Computed values

ZrTi3Fe4 (P4/mmm) by r2SCAN -> Curie temperature 1140 K, mean field temperature 1380 K, Curie Weiss temperature 1380 K, magnon bandwidth 612 meV
magnesium cadmium selenide (MgCdSe$_{2}$) (Pmc2$_{1}$) by r²SCAN+rVV10 and r²SCAN -> hole polaron mass 1.7 m_e
Ge$_{3}$S$_{14}$Y$_{6}$ (P3) by HSE06+SOC -> undoped Seebeck coefficient (900 K) -857 μV/K
BrCsF (I4/mmm) by r²SCAN+rVV10 shifted to the HSE06 gap -> theoretical onset above band gap 0.47 eV
intermetallic BaIrAl$_{6}$ (P4/mmm) by r2SCAN -> field gradient Vzz (Ir) 7.72 ×10²¹ V/m², field gradient's asymmetry (Ir) 0.00
chromium vanadium oxide (CrV$_{2}$O$_{6}$) (P$\bar{1}$) by r²SCAN+U -> energy of formation -2.4 eV per atom
BaFe$_{2}$OS$_{2}$ (Pmmn), neutral barium-site vacancy, Ba-rich by r2SCAN -> defect formation energy 4.2 eV
I4/mmm WSi2(001) on R3m GeTe(11-20) by r²SCAN+rVV10 with HSE06 band edges (remark: this method failed a lab check: a barrier's change between two metals on one substrate) -> hole barrier 0.04 eV
CrNi12Al3 (P4/mmm) by r²SCAN+SOC -> orbital moments (spins along c, Cr) 0.002 μB, orbital moments (spins along [110], Cr) -0.003 μB
lanthanum magnesium gold silicide (La$_{3}$Mg$_{2}$Au$_{2}$Si$_{4}$) (Immm) by r2SCAN -> quadrupole coupling size (Au) 389 MHz, highest NQR line (Au) 198 MHz
Ag2ZnIn2S5 (Cm) by HSE06+SOC -> undoped conductivity over relaxation time (best conducting, 600 K) 3.7e-05 ×10¹⁸ per Ω m s, undoped conductivity over relaxation time (second, 600 K) 2.4e-05 ×10¹⁸ per Ω m s, undoped conductivity over relaxation time (third, 600 K) 2.2e-05 ×10¹⁸ per Ω m s
Pb$_{2}$ZrTiO$_{6}$(110) [I4mm] [perovskite (100)]/AlInAs$_{2}$(001) [P$\bar{4}$m2] [zincblende (100)] junction by r²SCAN+rVV10 -> work of separation 1.68 J/m², shortest distance across 1.82 Å, interface dipole -1.66 eV
gadolinium platinum silicide (GdPt$_{2}$Si) (Pnma) by r2SCAN -> field gradient Vzz (Pt) -18.1 ×10²¹ V/m², field gradient's asymmetry (Pt) 0.53
Rb4RuO5 (C2) by r2SCAN -> hole mass (at 19° from c) 14 m_e
BaAu (Pnma) by r2SCAN -> field gradient Vzz (Au) 11.4 ×10²¹ V/m², field gradient's asymmetry (Au) 0.77
intermetallic Ca$_{5}$Ni (Pnma) by r2SCAN -> electrons outside the atoms per formula unit 0.35
FeNiP4 (P2/m) by r²SCAN+SOC -> orbital moments (spins along [−0.09 0 1], Fe) 0.009 μB
In$_{4}$SSe$_{3}$ (P6$_{3}$mc) by HSE06+SOC -> undoped conductivity over relaxation time (600 K) 1.9e-05 ×10¹⁸ per Ω m s, undoped conductivity over relaxation time (900 K) 0.0018 ×10¹⁸ per Ω m s
Y(0001)/single-layer BiOI by r²SCAN+rVV10 with HSE06 band edges (remark: the sheet didn't stay whole; this method failed a lab check: a barrier's change between two contacts, against spectra) -> electron barrier -0.81 eV
intermetallic PtZn$_{2}$ (Cmcm) by r2SCAN -> daylight through a 10 nm film 30 %
inverse perovskite GeOSr$_{3}$ (Pnma), p-type conduction by r²SCAN+SOC (remark: The undoped crystal's own electrons and holes change the coefficient by 10 μV/K or more up to 10¹⁸ per cm³ at 600 K and up to 10¹⁹ at 900 K, and the second set's often at heavier doping and lower temperature too. Those values hang on the gap, and on giving electrons and holes the same relaxation time. r2SCAN usually makes a gap too narrow. HSE06 gives these bands a gap of 0.70 eV) -> Seebeck coefficient at 300 K (doping 1e+21 per cm³) 30 μV/K
C$_{5}$H$_{6}$BiCl$_{4}$N (Cc), free carriers (electrons) by r²SCAN+SOC -> highest power factor over relaxation time (600 K) 6.3 ×10¹⁰ W/(m K² s), highest power factor over relaxation time (900 K) 6.5 ×10¹⁰ W/(m K² s)
cesium lanthanum iron sulfide (CsLaFeS$_{3}$) (P2$_{1}$/m) by HSE06 -> theoretical band gap 2.4 eV
Ba2Pt3IrO12 (C2/m) by r2SCAN -> states at Fermi level with spin-orbit coupling 0.28 per eV per atom
Nb$_{3}$Os contact to InGaAs$_{2}$(110) by r2SCAN -> interface energy 0.65 J/m²
strontium lanthanum tungsten nitride (Sr$_{2}$LaWN$_{4}$) (Pmn2$_{1}$) by r2SCAN -> energy above hull 100 meV/atom, cohesive energy 5.48 eV/atom, density 5.88 g/cm³, formation energy with spin-orbit coupling -1.148 eV/atom
intermetallic CaYNi$_{10}$ (Pmmm) by r²SCAN+SOC -> magnetic anisotropy constant 0.76 MJ/m³, magnetic anisotropy energy 0.076 meV per magnetic atom, magnetic anisotropy field 6.2 T, magnetic hardness parameter 3.20, bound on the energy product 19 kJ/m³
AlAs(110) [F$\bar{4}$3m] grown on BiInO$_{3}$(100) [Pna2$_{1}$] by r²SCAN+rVV10 with HSE06 band edges -> conduction offset (film less substrate) -0.39 eV
T-yttrium niobate, yttrium antisite on the niobium site, in the growth that favours it most by r²SCAN with HSE06 band edges -> formation energy with Fermi level in mid gap 0.27 eV
Cr2GaC (R-3m) by r²SCAN+SOC -> orbital moments (spins along c, Cr) -0.010 μB, orbital moments (spins along c, Ga) -0.002 μB, orbital moments (spins along a, Cr) -0.011 μB, orbital moments (spins along a, Ga) 0.000 μB
lanthanum yttrium rhodium oxide (La$_{2}$YRhO$_{6}$) (P2$_{1}$/c), holmium dopant on a lanthanum site, in the growth that favours it most by r²SCAN with HSE06 band edges -> formation energy with Fermi level in mid gap 0.70 eV
strontium aluminum oxide (Sr$_{2}$Al$_{6}$O$_{11}$) (Pnnm), p-type conduction by r²SCAN+SOC (remark: The holes are so heavy that they may hop rather than move in bands, which the calculation assumes) -> Seebeck coefficient at 600 K (doping 1e+18 per cm³) 713 μV/K, Seebeck coefficient at 600 K (doping 1e+19 per cm³) 514 μV/K, Seebeck coefficient at 600 K (doping 1e+20 per cm³) 314 μV/K, Seebeck coefficient at 600 K (doping 1e+21 per cm³) 99 μV/K